Bi4Sb2S9 in C2/c by DD-RSH-CAM with spin-orbit coupling -> calculated difference between the lowest direct and fundamental band gaps (E_dir − Eg) in DD-RSH-CAM 0.25 eV